First-principles data

Within DFT (PBEsol), ordered Ta<sub>0.5</sub>Nb<sub>0.5</sub>W<sub>2</sub> (space group Cmm2) is found to have a bulk modulus of 273 GPa.

Within DFT-LDA, Hg<sub>2</sub>SnPbAs<sub>4</sub> (space group I-42m) is found to have a bulk modulus of 57 GPa.

Within DFT (PBEsol), CaPtPb2O6 (space group Cmmm) is found to have a bulk modulus of 119 GPa.

HfTaNi<sub>2</sub>Ge<sub>4</sub> (space group P4mm) was studied in PET-OMat-S (machine-learned potential), where its bulk modulus equals 144 GPa.

ZrAu5P (space group P4/mmm) was studied in DFT (PBEsol), where its bulk modulus equals 137 GPa.

MnRuAl (space group P4/nmm) was studied in DFT (PBEsol), where its bulk modulus equals 237 GPa.

Within DFT (r2SCAN), AgZnVS<sub>4</sub> (space group I-4) is found to have a bulk modulus of 34 GPa.

Ag<sub>2</sub>CuIn (space group Pmm2) was studied in DFT (r2SCAN) (remark: doubtful: it relaxed to a cell whose proportions differ from the given one's by over 8%), where its bulk modulus equals 97 GPa.

Within EAM (force field), TiAg<sub>2</sub> (space group P4/nmm) is found to have a bulk modulus of 98 GPa.

Within DFT (PBEsol), Sr<sub>2</sub>AgAuO<sub>4</sub> (space group C2/m) is found to have a bulk modulus of 90 GPa.

CuBSSe (space group Cc) was studied in DFT (PBEsol), where its bulk modulus equals 114 GPa.

Within PET-OMat-S (machine-learned potential), TaNi6Ga (space group P-6m2) is found to have a bulk modulus of 200 GPa.

ordered Cs<sub>1.5</sub>Na<sub>1.5</sub>P (space group R-3m) was studied in DFT (PBEsol), where its bulk modulus equals 13 GPa.

Al3GaS2Se4 (space group Cm) was studied in MACE-MPA-0 (machine-learned potential), where its bulk modulus equals 26 GPa.

Within DFT (r2SCAN), wurtzite-derived Mg<sub>2</sub>SbN<sub>3</sub> is found to have a bulk modulus of 127 GPa.

La4P3Sb (space group Cmmm) was studied in DFT (PBEsol), where its bulk modulus equals 71 GPa.

MnCo<sub>5</sub>P (space group P4/mmm) was studied in DFT (PBEsol), where its bulk modulus equals 257 GPa.

Si5Sn (space group I-4m2) was studied in DFT (PBEsol), where its bulk modulus equals 82 GPa.

ordered NbAs<sub>0.75</sub>P<sub>0.25</sub> (space group C2) was studied in DFT-LDA, where its bulk modulus equals 192 GPa.

Within SevenNet-l3i5 (machine-learned potential), AgLaCoAl2 (space group P4/mmm) is found to have a bulk modulus of 81 GPa.

Ir<sub>2</sub>Rh<sub>2</sub>Cu (space group Cm) was studied in hybrid DFT (HSE06), where its bulk modulus equals 296 GPa.

MgGaAl (space group Imma) was studied in DFT (PBEsol), where its bulk modulus equals 60 GPa.

Within PET-OMAD-S (machine-learned potential), Au<sub>4</sub>In<sub>7</sub>Sb (space group P-43m) is found to have a bulk modulus of 70 GPa.

ordered CsLiCdSe<sub>1.5</sub>S<sub>0.5</sub> (space group C2) was studied in PET-MAD-S 1.6 (machine-learned potential), where its bulk modulus equals 24 GPa.

Within Stillinger-Weber (force field), ordered Cd<sub>0.5</sub>Hg<sub>0.5</sub>S<sub>0.5</sub>Te<sub>0.5</sub> (space group Cm) is found to have a bulk modulus of 52 GPa.

Ti<sub>4</sub>CuZn (space group P4/mmm) was studied in DFT (PBEsol), where its bulk modulus equals 129 GPa.

Within rev-vdW-DF2, Sn2SSe2Te (space group P3m1) is found to have a bulk modulus of 32 GPa.

Within HISS, Zr<sub>3</sub>TaC (space group Pm-3m) is found to have a bulk modulus of 161 GPa.

TaZnAl2 (space group I-4m2) was studied in hybrid DFT (HSE06), where its bulk modulus equals 134 GPa.

Within DFT (PBEsol), MgTiPdIn (space group F-43m) is found to have a bulk modulus of 107 GPa.

Within DFT-LDA, ordered ZnS<sub>0.25</sub>Se<sub>0.5</sub>Te<sub>0.25</sub> (space group Amm2) is found to have a bulk modulus of 69 GPa.

Within DFT (r2SCAN), ordered NaSn<sub>0.5</sub>Ge<sub>0.5</sub>Cl<sub>3</sub> (space group R3) is found to have a bulk modulus of 8 GPa.